First-principles data

Crystal	Space group	Method	Result
Zn5Ga2	Ibam	r²SCAN	ε″ (interband, 3 eV) 10; ε″ (interband, 5 eV) 1.8
Ca2Fe2O7	Fd-3m, #227	r2SCAN+U	magnetisation μ0M 0.57 T; Fermi-level spin polarization 100 %